{"formula": "L10 ZnPt", "xc": "DFT-PBEsol", "E_form [eV per atom]": -0.57}
{"formula": "Ba2SrPbS4", "sg": "P2/m, No. 10", "xc": "vdW-DF-cx", "E_form [eV per atom]": -2.08}
{"formula": "La2AuSi", "sg": "Amm2, No. 38", "xc": "DFT-HSE06", "E_form [eV per atom]": -0.80}
{"formula": "CsCu2Cl2I", "sg": "P2_1/m, No. 11", "xc": "DFT-r2SCAN", "E_form [eV per atom]": -1.10}